Calculated properties

According to HSE06, SnSr3Ba2S6 in C2 has a mean interatomic distance between barium and its 6 nearest neighbouring atoms of 3.137 Å and a mean interatomic distance between strontium and its 6 nearest neighbouring atoms of 3.044 Å.
According to PBEsol, a neutral O_i center in InSc6N7 in R-3 (28-atom supercell, elemental reference states) has a formation energy of 0.97 eV.